First-principles data

r²SCAN+rVV10 gives tetragonal SrAsBr (space group P4mm, No. 99) a crystal density of 4.89 g cm⁻³, an atomization energy per atom of 3.85 eV atom⁻¹ and a density of states at the Fermi energy of 0.277 per eV per atom. r²SCAN+rVV10 gives Cs2HfCl6 (space group Fm-3m) a mean atomic volume of 30.3 Å3/atom. r²SCAN predicts that orthorhombic CdNaAs (space group Pca21, No. 29) has an enthalpy of formation of -0.45 eV atom⁻¹. r²SCAN gives ThOBr2 (space group P21/m) a high-frequency dielectric constant of 3.81, a lowest optical phonon frequency at Γ of 60 cm⁻¹, a highest zone-centre vibrational frequency including the LO shift of 578 cm⁻¹ and an average frequency of the IR-active modes of 106 cm⁻¹. r²SCAN+rVV10 predicts that orthorhombic NaZnMoO5H (space group Pnma, No. 62) has a magnetic moment of 0.00 μB/atom. r²SCAN gives tetragonal Mg2BaGeSi (space group I4mm, No. 107) a mean atomic volume of 24.3 Å3/atom. r²SCAN+rVV10, from the Fermi surface predicts that trigonal Ni5Sr2Si3 (space group P-3m1, No. 164) has a direction-averaged plasma frequency of 5.10 eV. r²SCAN predicts that cubic CaBa3F8 (space group Pm-3m, No. 221) (remark: without LO-TO splitting) has a highest phonon wavenumber at q = 0 (without LO–TO splitting) of 343 cm⁻¹. r²SCAN predicts that rhombohedral TlIBr2 (space group R-3m, No. 166) has a high-frequency dielectric constant of 5.49. HSE06 gives hexagonal Ba3AsN (space group P63/m, No. 176) a calculated direct band gap of 1.70 eV. r²SCAN+rVV10 predicts that tetragonal sodium bismuth disulfide (space group I41/amd, No. 141) has an electron effective mass for density of states calculations of 1.75 mₑ, an electron effective mass in the lightest direction of 0.12 mₑ, an electron effective mass in the heaviest direction of 2.14 mₑ, an interband spacing to the next-higher band at the electron band edge of 0.15 eV, a density of states effective mass of holes mdh of 0.65 mₑ and an effective hole mass mh* along the direction of smallest mass of 0.11 mₑ. PBEsol predicts that cubic SnHg3Rh4 (space group Im-3m, No. 229) has an electron-phonon-coupling-weighted log-average phonon energy of 10.3 meV and a twice the first moment of the Eliashberg function α²F(ω) of 18 meV². a calculation of effective masses (r²SCAN on HSE06's structure, without spin-orbit coupling) predicts that tetragonal PdAgCs2Cl5 (space group P4/mmm, No. 123) has an effective hole mass mh* along the direction of smallest mass of 0.98 mₑ, a largest principal effective mass of holes of 1.62 mₑ, a separation ΔE between the top valence band and the next lower band at the hole band edge of 0.27 eV, a minimum CB to CB+1 separation ΔE_min around the CBM of 3.38 eV, a smallest energy separation to the next band among states near the valence band maximum of 0.09 eV and a maximum electron or hole effective mass over all directions (r2SCAN) of 1.62 mₑ. PBE gives tetragonal Zn2Li2Ge (space group I41/amd, No. 141) a mean atomic volume of 16.7 Å3/atom. LDA predicts that rhombohedral Sb4Te2Se (space group R-3m, No. 166) (temperature: 300) has an intrinsic Seebeck coefficient S at room temperature (consensus of both scattering models) of 10 uV/K. r²SCAN, of the electrons alone, at long wavelengths predicts that tetragonal BiCaK (space group P4/nmm, No. 129) has an optical anisotropy Δn of 0.218 and a refractive index n of 2.480.